Simulation summary

| Formula | Method | Result |
|---|---|---|
| three-coordinated O vacancy next to Nb and Si dopants in HfO2 (Δμ(O) = −3.4 eV) | HSE06 | first-electron relaxation energy 0.992 eV; optical ionisation energy of the first captured electron 3.68 eV; U value of the defect 0.851 eV; Eb 0.620 eV |
| monovacancy in ZrO2 (CN = 4 site, Δμ(O) = −1.85 eV) | HSE06 | first-electron relaxation energy 1.18 eV; optical ionisation energy of the first captured electron 3.24 eV; U value of the defect 0.373 eV; Eb 0.000 eV |
| Ti-doped Y2O3 (isolated dopant, Δμ(O) = −3.3 eV) | HSE06 | first-electron relaxation energy 1.12 eV; optical ionisation energy of the first captured electron 3.07 eV; Eb 0.000 eV |